Calculated properties

Within r²SCAN, Sc$_{4}$AsS$_{4}$ [I4/m] is found to have a nearest neighbours (Sc–S) of 2.59 Å and a nearest neighbours (Sc–As) of 2.60 Å. Within r2SCAN+rVV10, YOBr (yttrium oxide bromide) [R-3m] is found to have a nearest neighbours (Y–O) of 2.27 Å and a nearest neighbours (Y–Br) of 2.92 Å. K$_{2}$Hg$_{3}$Si$_{2}$S$_{8}$ [C2] was studied in r2SCAN+rVV10, where its nearest neighbours (Si–S) equals 2.09 Å, its nearest neighbours (Hg–S) equals 2.36 Å and its nearest neighbours (K–S) equals 3.20 Å. PdCu4Au [F-43m] was studied in r²SCAN, where its nearest neighbours (Cu–Cu) equals 2.40 Å, its nearest neighbours (Cu–Au) equals 2.81 Å and its nearest neighbours (Pd–Cu) equals 2.81 Å. Within r²SCAN, Zr$_{3}$NiIr$_{2}$InGa$_{2}$ [Amm2] is found to have a nearest neighbours (Ni–Ga) of 2.47 Å, a nearest neighbours (Ni–In) of 2.62 Å, a nearest neighbours (Zr–Ni) of 2.69 Å and a nearest neighbours (Zr–Ir) of 2.72 Å. Sr$_{4}$YSe$_{5}$ [I4/m] was studied in r2SCAN+rVV10, where its nearest neighbours (Y–Se) equals 2.92 Å and its nearest neighbours (Sr–Se) equals 3.05 Å. K$_{4}$La$_{3}$YS$_{8}$ [R-3m] was studied in r2SCAN+rVV10, where its nearest neighbours (Y–S) equals 2.80 Å, its nearest neighbours (La–S) equals 2.89 Å and its nearest neighbours (K–S) equals 3.19 Å. Within r²SCAN, Ta6Mn5Co [Immm] is found to have a nearest neighbours (Ta–Mn) of 2.63 Å and a nearest neighbours (Ta–Co) of 2.65 Å.